SiO2 (space group Pna21) by GGA-PBEsol -> theoretical bandgap 5.54 eV; vs measured: SiO2 (amorphous, fused silica): band gap = 9.0 eV (298 K)
Nb3CN2 (0 1 0) surface (space group Immm, #71), 4.4 Å film by GGA-PBE -> γ_surf 1.23 J/m²
RhCoAl2 intermetallic (space group P4/mmm, #123), Pd atom occupying a Rh lattice site, 12.5% Pd by r²SCAN -> unit-cell parameter a 2.921 angstrom, unit cell dimension c 5.796 angstrom, ⟨dNN⟩ (dopant site, 14-fold coordination) 2.731 angstrom, relative change in volume per atom 0.459 %
ordered Sc0.5In0.5N (11-20) surface (space group R-3m, #166), 4.9 Å film by GGA-PBE -> vacuum work function 3.93 eV